gas-phase silylation reaction SiF4 + Si2Cl6 → SiCl3SiF3 + SiCl3F by ωB97X-D3(BJ) -> length of the new silicon–fluorine bond in the second reaction product 1.58 Å, Mayer's bond order for the new silicon-fluorine bond in the second-listed product 1.18, Hirshfeld (stockholder) charge on the second product's Si atom 0.42 e